Simulation summary

optB88-vdW run on NbMo2TiTe8 (space group Pmm2) (remark: doubtful: it includes the strain energy of another functional's geometry) finished: heat of formation = -0.3 eV per atom